Calculated properties

Q: What does RPBE//rev-vdW-DF2 give for the reaction Ti(CH3)Cl3* + Si* → Ti(CH3)Cl2* + SiCl* on Si/Ti-terminated C54-TiSi2(131) (axes a < b < c) (remark: the barrier may be too low, as DFT didn't follow the whole path)?
A: The ETS − EIS, with the reactants adsorbed separately as the initial state is 0.81 eV.

Task: estimate the r²SCAN result for the Cu_i-Sc_Hf complex in m-hafnia (net spin 0 μB at charge +2 and 1 μB at charge +1) (remark: such energies were too low in their lab check).
Answer: Eem for electron capture at q = +2 (vertical, if radiative) 3.05 eV

Task: estimate the r2SCAN+rVV10//rev-vdW-DF2 result for the reaction Al(CH3)2Cl* → Al(CH3)2* + Cl* on Al-terminated γ-TiAl(110) precovered with 8.8 CH3 per nm² (1.37 nm² cell) (remark: the same calculation in rev-vdW-DF2 missed its lab check on clean surfaces' barriers; the surface itself rearranges; the layer rearranges into a lower form than its reference; an adsorbed state may be short-lived; the layer has a lower arrangement that the search missed; the barrier may be too high, as the path starts above the reactants' lowest state; the saddle has no imaginary mode on a rigid slab; counts from the reactant's rearranged layer; the top may be too high, as its layer is in a higher form than the reactant's; the search may have missed a lower arrangement of the layer; may include a further rebuilding of the surface; the layer is metastable; the slab's lower magnetic state isn't used).
Answer: reaction barrier measured from the adsorbed reactant 1.25 eV

Q: What does r2SCAN with semicore states give for a Zn atom (bonded to 4 O at 1.88 to 2.11 Å) in a-InGaZnO (In:Ga:Zn = 2:1:3) (defect-free, quenched sample 4) (remark: such values missed their lab check; a learned potential made the glass)?
A: The zinc-67 quadrupolar coupling C_Q is -29.3 MHz.

Task: estimate the optB88-vdW//rev-vdW-DF2 result for scission of surface-bound CC(O)O into surface-bound CO2 and a carbon adatom on Pt(111) (remark: not checked against measurements).
Answer: ΔrE for separately adsorbed species -0.70 eV

Q: What does r2SCAN+rVV10 give for a short-circuited Ru(0001)/wurtzite Al0.67Sc0.33N(0001)/Ru(0001) capacitor (8 cation planes thick, ordered alloy with zigzag chains of the rarer cation, hcp Ru strained to fit the film, abrupt single-domain model, with 1/3 N added for each outermost cation at its top interface, polarized away from the top interface) (remark: not checked against measurements; includes any change in the interface's reconstruction)?
A: The energy relative to the stoichiometric interface (N2 reference at 0 K, uncorrected) is 0.79 eV per N added.

Task: estimate the HISS result for interstitial W in alpha-Al2O3 (R-3c) (net spin 1 μB at charge +3 and 2 μB at charge +2, in a metastable form at charge +3) (remark: one charge is never the lowest (negative U); the same atoms are lower as another defect; from an extrapolated curve; such barriers missed their lab check, and real ones can be far lower).
Answer: classical activation energy for hole capture at charge +2, from the CC diagram 1.51 eV

Q: What does r²SCAN give for the Si_Hf-F_O complex in hafnium orthosilicate (I41/amd) (charge -1)?
A: The Bader charge on a single Si atom at 3.0 Å from the defect centre is 3.19 e, the Bader charge on a single O atom at 3.0 Å from the defect centre is -1.57 e, the Bader charge on a single Hf atom at 3.0 Å from the defect centre is 2.74 e, the Bader charge on a single O atom at 3.1 Å from the defect centre is -1.59 e, the Bader charge on a single O atom at 3.3 Å from the defect centre is -1.49 e and the Bader charge on a single O atom at 3.4 Å from the defect centre is -1.48 e.

Task: estimate the HSE06-D3(BJ)//r2SCAN+rVV10 result for the etch reaction FeF3(s) + CH4(g) → FeF2(CH3)(g) + HF(g) of solid FeF3 (R-3c) (remark: only r2SCAN+rVV10 has a lab check's verdict).
Answer: energy change of the overall reaction per etched atom 3.75 eV

Q: What does RPBE//rev-vdW-DF2 give for decomposition of adsorbed Al(CH3)3 to adsorbed Al(CH3)2 and adsorbed CH3 on Mo(321) with 6.3 preadsorbed Br atoms per nm² (1.11 nm² cell)?
A: The transition-state energy relative to the gas-phase reactant is 1.40 eV.

Q: What does HISS give for a Si dangling bond backed by two O and one Si near the SiO2/Si(001) interface (model 2) (0.9 Å into the amorphous SiO2 from interface 1, total charge 0, reaction: Si-H + H2S → Si-SH + H2) (remark: one path at one site in one model; not checked against measurements)?
A: The initial-state energy relative to the isolated neutral passivated site and gas-phase H2S is 0.16 eV, the ΔETS relative to a lone neutral passivated DB and H2S gas is 2.13 eV and the relative energy of the final state (zero = neutral passivated site alone + H2S gas) is 0.59 eV.

Task: estimate the PBEsol result for the band of the rock of SiH3 bonded to Si (mixed with the motion of the slab's own bonds; Si-Cl stretch of Cl bonded to Si; 2 modes per cell) at the reacting site after the step SiH3Cl(g) → SiH3* + Cl* (at the two atoms of one dimer (bare Si and bare Si)) on H/Si(001)-(2×1) (fully covered apart from the reacting sites) (2.4 nm² cell) (remark: not checked against measurements; the product may have lower forms).
Answer: IR intensity per cell with the field normal to the surface 14 km/mol